Calculations on an isolated Mg solute atom in molybdenum telluride (MoTe2) (P21/m, No. 11) with r2SCAN+rVV10 (remark: it replaces Mo) yield a dissolution enthalpy under solute-saturated conditions of 2.09 eV and a volume change of the host lattice of 8.7 Å³ per solute atom.
With r2SCAN with HSE06 band edges, we obtain for Cl on O's site in Ge3SiO8 (P3221) (site 6c at 0.19 0.55 0.92, in the growth that favours it most) (remark: further charges may be stable) a ΔE_f(q = +1) with the Fermi energy at the VBM of -2.00 eV, a ΔE_f(q = 0) with the Fermi energy at the VBM of 2.42 eV and a ΔE_f(q = -1) with the Fermi energy at the VBM of 6.65 eV.